According to r2SCAN+rVV10, the reaction H2O(g) → OH* + H* (dissociative adsorption) at neighbouring atoms of two dimers in one row (bare Si and bare Si) on Si(001)-(2×1):H surface, apart from the reacting sites (periodic surface cell, 2.36 nm²) has a d(O–Si) at the TS (bond formed) of 1.84 angstrom, a d(H–Si) at the TS (bond formed) of 2.02 angstrom, a d(O–H) at the TS (bond cleaved) of 1.16 angstrom and a lower bound on the size of the imaginary frequency along the reaction coordinate at the TS of 686 cm^-1.